Simulation summary

r²SCAN+rVV10 gives Hf1 Pb3 Se6 Tl2 (space group C2/m, #12) a volume per atom of 28.5 Å^3/atom.
r2SCAN meta-GGA predicts that Au1 Rh3 Zr4 (space group Imm2, #44) has an incompressibility of 158 GPa.
r2SCAN meta-GGA gives Cu1 Ga4 Zn1 (space group I4/mcm, #140) a bandwidth of hyperbolic dispersion of 0.00 eV and an average interband ε₂ between 800 and 2500 nm of 79.
r²SCAN+U predicts that Cu6 F12 Rh1 (space group R$\bar{3}$, #148) has a free-carrier plasma frequency of 0.83 eV, an RMS Fermi velocity of 0.85 ×10⁵ m/s, an electrical resistivity times electron MFP of 64.1 ×10⁻¹⁶ Ω m², a min. plasma freq. of 0.36 eV, a maximum Drude plasma frequency of 0.99 eV and a ρλ along the most favorable axis of 46.5 ×10⁻¹⁶ Ω m².
r2SCAN meta-GGA gives Ag1 Au3 La2 Si4 (space group P$\bar{4}$m2, #115) an average partial charge on lanthanum by Bader partitioning of 1.62 e, an average partial charge on silver by Bader partitioning of -0.36 e, an average partial charge on gold by Bader partitioning of -1.28 e and an average partial charge on silicon by Bader partitioning of 0.24 e.
r2SCAN meta-GGA gives Ba3InAlSn2 (space group Imm2) a 3p-projected electron count per Al site in the occupied bands of 2.5, a normalized first moment of the occupied Al 3p projected density of states about E$_{F}$ of -2.40 eV, a 5s-projected electron count per Sn site in the occupied bands of 1.5, a normalized first moment of the occupied Sn 5s projected density of states about E$_{F}$ of -7.12 eV, a 5p-projected electron count per Sn site in the occupied bands of 3.7 and a normalized first moment of the occupied Sn 5p projected density of states about E$_{F}$ of -1.68 eV.
r2SCAN meta-GGA gives Al8 Ce1 Pd2 (space group C2/m, #12) an average atomic basin volume of cerium from Bader analysis of 22.0 Å^3, an average atomic basin volume of palladium from Bader analysis of 32.0 Å^3 and an average atomic basin volume of aluminum from Bader analysis of 13.6 Å^3.
r²SCAN+rVV10 gives B1 Se3 Sn1 (space group P1, #1) a valence-band hole effective mass at an angle of 15° to the reciprocal axis a* of 0.25 m0, a hole mass 2° off [01$\bar{1}$] of 1.8 m0 and a hole mass 15° off [011] of 3.8 m0.